Calculated properties

ThCr2Si2-type YIr2Si2, (001) face
functional: learned potential, on a structure that it relaxed and DFT didn't
machine-learning force field (MLFF) adsorption energy ΔE_ads of O at a geometry relaxed only with the MLFF: -1.99 eV
ML-potential ΔE_ads(OH) on the ML-relaxed, not DFT-relaxed, structure: -1.64 eV
O adsorption energy minus OH adsorption energy from a machine-learned potential (geometry optimised with that potential, not DFT): -0.35 eV